Calculated properties

Task: estimate the DFT (PBEsol) result for a neutral boron-on-aluminum antisite defect in rhombohedral RuAl2B6 (R-3m, no. 166) (36-site supercell, all Δμ = 0 relative to the elemental phases) (remark: doubtful: it includes the strain energy of another functional's geometry).
Answer: formation energy 0.57 eV

Task: estimate the DFT (PBE) result for tetragonal GaAlTeO6 (P-42_1m, no. 113).
Answer: C13 127.0 GPa, C33 425.6 GPa and C44 113.8 GPa

Q: What does DFT (PBEsol) give for the (110) face of tetragonal FeCoPd (I4mm, no. 107) (7.8-Å-thick slab)?
A: The vacuum work function is 4.80 eV.

Task: estimate the DFT (PBE) result for the (110) face of chalcopyrite copper indium sulfide (I-42d, no. 122) (7.9-Å-thick slab).
Answer: CBM depth below vacuum 4.43 eV
As measured, CuInS2 (chalcopyrite, I-42d) has an electron affinity of 4.04 eV.

Q: What does DFT (r2SCAN) give for cadmium incorporated on the antimony sublattice in rhombohedral Ba2SrPt3Sb3 (R32, no. 155) (1 in every 12 substituted)?
A: The average DOS within approximately ±0.4 eV of the Fermi level is 0.500 states/eV per atom.

Q: What does DFT (PBEsol) give for monoclinic Pt3S2Se4 (C2/m, no. 12)?
A: The a-axis length is 11.60 Å, the b-axis lattice constant is 3.694 Å and the unit-cell edge length c is 8.037 Å.

Task: estimate the DFT (PBEsol) result for monoclinic SnGe2N4 (Pm, no. 6).
Answer: cell volume per atom 13.5 Å3/atom

Q: What does MACE-MPA-0 (machine-learned potential) give for cubic Zn4SO3 (P-43m, no. 215)?
A: The formation energy from the elements is -1.32 eV atom⁻¹.

Task: estimate the hybrid DFT (HSE06) result for fluorite-type strontium fluoride.
Answer: calculated bandgap 9.10 eV

Task: estimate the DFT (PBE) result for monoclinic Al3Ga2P4Sb (Cm, no. 8) (remark: doubtful).
Answer: m_e* 0.40 m₀

Q: What does rev-vdW-DF2 give for SnBiSbTe4 (C2/m)?
A: The mean separation ⟨d⟩ between tin and its 6 closest neighbors is 3.165 Å.

Q: What does DFT (PBEsol) give for the (100) face of orthorhombic magnesium silicon nitride (7.9-Å-thick slab)?
A: The surface energy γ is 1.99 J/m^2.

Q: What does PET-OMat-S (machine-learned potential) give for tin incorporated on the arsenic sublattice in orthorhombic B3P2As (Imm2, no. 44) (1 in every 5 substituted)?
A: The substitution energy is 2.24 eV.

Q: What does r2SCAN+D3(BJ) give for the (001) face of fcc copper (3.6-Å-thick slab) (remark: doubtful: it includes the strain energy of another functional's geometry)?
A: The surface energy γ is 2.15 J/m^2.
In the lab, Cu (Fm-3m) shows a mean surface energy of 1.7 J/m² (solid-vapor).

Q: What does DFT (PBE) give for the (001) face of monoclinic RuNiGe2 (P2_1, no. 4) (4.7-Å-thick slab)?
A: The calculated bandgap is 0.00 eV.

Task: estimate the SevenNet-0 (machine-learned potential) result for the (001) surface of GeSiO4 (P21) (14.1 Å film).
Answer: surface energy γ 1.44 J/m^2